Calculated properties

At the DFT (r2SCAN) level, B-doped Σ3 (111)[1$\bar{1}$0] symmetric tilt grain boundary in bcc Mo (most energetically favourable site, 1 impurity atom per 0.69 nm²) shows a d$_{min}$(B-Mo) at the B solute of 2.13 angstrom, a net atomic charge of the B solute (Bader) of -0.86 e and a site volume of the B solute from Voronoi tessellation of 12.1 Å³.

According to DFT (r2SCAN), Te impurity at the Σ9 (221)[1$\bar{1}$0] symmetric tilt grain boundary in face-centered cubic Ag (solute coverage of one atom per 0.76 nm²) (remark: only its sign was checked against measurements) has a change in ideal work of separation per segregant atom, Rice-Wang thermodynamic model, segregant remaining at its as-fractured site (negative if embrittling) of -1.30 eV and a change in work of separation per unit area (solute left in its as-cleaved position) of -0.27 J/m2.